With r2SCAN with the gap of HSE06, with independent particles, we obtain for BiInTeO6 in P-31c a film's extinction coefficient k at 633 nm of 0.00 and a film's refractive index n at 633 nm of 2.17.
Calculations on beta-NaFeO2-type MgSiN2 with r2SCAN with the gap of HSE06, with independent particles yield a film's extinction coefficient k at 633 nm of 0.00 and a film's refractive index n at 633 nm of 1.99.
With r2SCAN with the gap of HSE06, with independent particles, we obtain for double perovskite Ba2InTaO6 a film's extinction coefficient k at 633 nm of 0.00 and a film's refractive index n at 633 nm of 2.05.
With r2SCAN with the gap of HSE06, with independent particles, we obtain for trigonal Li2Ti4O9 in P-3c1, No. 165 a film's extinction coefficient k at 633 nm of 0.00 and a film's refractive index n at 633 nm of 2.27.
Calculations on tetragonal Ba5Bi2O2 in P4/mmm, No. 123 with r2SCAN+rVV10 with the gap of HSE06, with independent particles yield a film's extinction coefficient k at 633 nm of 0.56 and a film's refractive index n at 633 nm of 3.09.
Calculations on BaCdSe2 in Pnma with r2SCAN+rVV10 with the gap of HSE06, with independent particles yield a film's extinction coefficient k at 633 nm of 0.00 and a film's refractive index n at 633 nm of 2.68.
Calculations on olivine-type LiInSiO4 with r2SCAN with the gap of HSE06, with independent particles yield a film's extinction coefficient k at 633 nm of 0.00 and a film's refractive index n at 633 nm of 1.74.
Calculations on AgTaWO6 in R3 with r2SCAN+rVV10 with the gap of HSE06, with independent particles yield a film's extinction coefficient k at 633 nm of 0.00 and a film's refractive index n at 633 nm of 2.40.
Calculations on BaSrPb2O6 in Pmn21 with r2SCAN with the gap of HSE06, with independent particles yield a film's extinction coefficient k at 633 nm of 0.55 and a film's refractive index n at 633 nm of 2.66.
With r2SCAN with the gap of HSE06, with independent particles, we obtain for triclinic ZrSn4O10 in P-1, No. 2 a film's extinction coefficient k at 633 nm of 0.00 and a film's refractive index n at 633 nm of 1.99.
Calculations on orthorhombic ordered PbZr0.4Ti0.6O3 in Pmm2, No. 25 with r2SCAN with the gap of HSE06, with independent particles yield a film's extinction coefficient k at 633 nm of 0.00 and a film's refractive index n at 633 nm of 2.40.
Calculations on rhombohedral Ta2Mo2O11 in R-3m, No. 166 with r2SCAN+rVV10 with the gap of HSE06, with independent particles yield a film's extinction coefficient k at 633 nm of 0.00 and a film's refractive index n at 633 nm of 2.13.
With r2SCAN with the gap of HSE06, with independent particles, we obtain for ilmenite CdTiO3 a film's extinction coefficient k at 633 nm of 0.00 and a film's refractive index n at 633 nm of 2.23.